{"compound": "AgScSnS₄", "space_group": "No. 74", "method": "r²SCAN", "formation energy [eV per atom]": -1.07}
{"compound": "Li₂RaGeSe₄", "space_group": "No. 121", "method": "rVV10", "formation energy [eV per atom]": -1.13}
{"compound": "Ca₂LaNbO₆", "space_group": "No. 12", "method": "r2SCAN+D3(BJ)-ATM", "formation energy [eV per atom]": -3.29}
{"compound": "Ca4Mg4Sn3Ge", "space_group": "I4mm", "method": "optB86b-vdW", "remark": "doubtful: it includes the strain energy of another functional's geometry", "formation energy [eV per atom]": -0.59}
{"compound": "calcium trisulfide (CaS₃)", "space_group": "No. 113", "method": "r2SCAN+D3(BJ)", "formation energy [eV per atom]": -1.22}
{"compound": "Pt2InGa", "space_group": "P4/mmm", "method": "vdW-DF-cx", "remark": "doubtful: it includes the strain energy of another functional's geometry", "formation energy [eV per atom]": -0.43}
{"compound": "Ta₃MoO₆", "space_group": "No. 146", "method": "r2SCAN+D3(BJ)", "formation energy [eV per atom]": -2.19}
{"compound": "CuSnGe₂O₆", "space_group": "No. 146", "method": "HSE06", "remark": "doubtful: it includes the strain energy of another functional's geometry", "formation energy [eV per atom]": -1.27}
{"compound": "Al₅Ga", "space_group": "No. 5", "method": "PET-OMAD-S (machine-learned potential)", "formation energy [eV per atom]": 0.24}
{"compound": "BaCuAl₆", "space_group": "No. 123", "method": "rSCAN", "formation energy [eV per atom]": -0.24}
{"compound": "TiNi₄Al₅", "space_group": "No. 123", "method": "PBEsol", "formation energy [eV per atom]": -0.63}
{"compound": "Cd₃Zn₃SeTe₅", "space_group": "No. 156", "method": "HSE06", "formation energy [eV per atom]": -0.60}
{"compound": "AgLaSn", "space_group": "I4/mmm", "method": "SevenNet-0 (machine-learned potential)", "formation energy [eV per atom]": -0.52}
{"compound": "HfTi₂GeO₈", "space_group": "No. 12", "method": "OFR2", "formation energy [eV per atom]": -2.90}
{"compound": "BeZn₄S₅", "space_group": "No. 119", "method": "BEEF-vdW", "formation energy [eV per atom]": -0.90}
{"compound": "Al3PAsSb", "space_group": "Cm", "method": "WC", "remark": "doubtful: it includes the strain energy of another functional's geometry", "formation energy [eV per atom]": -0.37}